formula & space group & system & theory & result \\
\hline
RuP & Pnma & at 8 GPa & PBEsol+DMFT & long-time d-shell moment in the paramagnet (maximum over sites) 0.149 Bohr magnetons; highest instantaneous on-site magnetic moment of the d electrons 1.447 Bohr magnetons; ratio of the quasiparticle effective mass to the band mass 1.210 \\
monoclinic Zn4SeTe2S & #8 & uniaxial ε_[001] = +1.6%, ε⊥ = 0 & DFT-HSE06 & me* 0.15 m_0 \\